CdF2 (P42/mnm, no. 136), type: fluorite | the RPA on a second structure type (on r2SCAN's orbitals) | relative energy of the fluorite form by the RPA: -38 meV per atom | absolute RPA energy difference from the fluorite form: 38 meV per atom